Calculations on cubic PbRbBr3 [Pm-3m] with DFT-PBEsol yield a direction-averaged hole mass m_h (harmonic mean) of 0.134 m_0, a Voigt–Reuss–Hill shear modulus of 8.07 GPa, a modulus of elasticity (Hill average) of 21.52 GPa, an elastic stiffness constant C11 of 52.41 GPa and an elastic stiffness constant C12 of 6.06 GPa.
With MS2, we obtain for spinel Ga2CuO4 (remark: not the ground state; doubtful) a density of states within about 0.4 eV of the Fermi energy of 0.434 states/eV per atom.
With DFT (LDA), we obtain for CoMoNb [Ima2] a theoretical E_gap of 0.00 eV.
With MACE-MPA-0 (machine-learned potential), we obtain for IrCoRu [P3m1] (remark: not the ground state) a formation energy per atom of 0.10 eV per atom.
With DFT-PBEsol, we obtain for a two-dimensional crystal of MoNbSe2Te2 a theoretical E_gap of 0.00 eV.
With rSCAN, we obtain for Hf3CN2 [C2/m] (C2/m site ordering, fraction of unlike pairs = 44%) (remark: doubtful: it includes the strain energy of another functional's geometry) a formation energy per atom of -1.80 eV per atom.
With PBE+U, we obtain for MnIrSr4O8 [P4/mmm] a total magnetic moment per atom of 0.27 μB per atom.
With MACE-MPA-0 (machine-learned potential), we obtain for Hf2ScKO6 [Amm2] an atomic volume of 14.1 A^3/atom.
With DFT-PBEsol, we obtain for LaB2C2 [P4/mbm] (+1% [110] uniaxial strain) an average transverse strain of -0.231 %.
Calculations on IrNiGeSi [Pm] (-1.5% biaxial strain in the (001) plane) with SCAN yield a density of states within about 0.2 eV of the Fermi energy of 0.326 states/eV per atom.
With DFT-PBEsol, we obtain for NiAs-type NbS [P63/mmc] a lowest zone-centre optic mode frequency (negative when imaginary) of 155.0 cm^-1.
Calculations on MoSeTe [P6_3mc] with DFT-PBE (remark: doubtful: it includes the strain energy of another functional's geometry) yield a formation energy per atom of -0.39 eV per atom.
With PBE+D3(BJ), we obtain for 1T-SnSe2 [P-3m1] (+0.75% uniaxial strain along [11-20]) (remark: without LO-TO splitting) a highest optical phonon frequency at Γ of 239 cm^-1.
With MS2, we obtain for CuBiTeCl2 [Cmcm] (remark: doubtful) a direction-averaged hole mass m_h (harmonic mean) of 1.123 m_0.
Calculations on TiHf2CN2 [Imm2] with DFT-r2SCAN yield a density of states within about 0.2 eV of the Fermi energy of 0.305 states/eV per atom.
Calculations on Al4Se3S [P3m1] with PBE+D3(BJ) yield a theoretical E_gap of 1.15 eV.